Simulation summary

Q: What does r2SCAN give for interstitial B in CuAu-ordered GaAlAs2 in P-4m2 (an ordered alloy)?
A: The nearest-neighbor B-As distance (charge state 0) is 1.88 Å.

Task: estimate the DD-RSH-CAM result for an interstitial B atom in ordered Ga0.875Al0.125As in F-43m (chemically ordered alloy) (remark: the guest may have taken a host atom's site).
Answer: nearest-neighbor B-As distance (charge state +3) 2.10 Å